DFT results

loss of one H atom from adsorbed HCHO to the Ni(111) surface, leaving HCO* and H* by rev-vdW-DF2 -> C-H bond length in the transition state (breaking bond) 1.55 angstrom, modulus of the imaginary harmonic frequency of the transition structure on a rigid slab 773 cm⁻¹, q_Bader(ads) at the TS -0.49 e, ZPE correction to E_a,fwd -0.15 eV